{"formula": "Zn2SeTe", "sg": "P3m1", "case": "(11-20) surface, 8.3 Å film", "xc": "PBE+D3", "EA [eV]": 3.5}
{"formula": "zinc-blende GaN", "sg": "F-43m", "xc": "DFT-PBEsol", "a [Å]": 4.496, "experimental value": "a = 4.53 Å (zincblende)"}